Computed values

At the LAK level, MgPbS2 (P4/mmm) shows an energy relative to the composition-weighted average of PbS and MgS in their Fm-3m forms of 243.0 meV per atom.

At the GGA-PBEsol level, MgPb3S4 (Pm-3m) (remark: doubtful: the cell and its end members may not have kept one structure) shows an energy relative to the composition-weighted average of PbS and MgS in their Fm-3m forms of 107.6 meV per atom.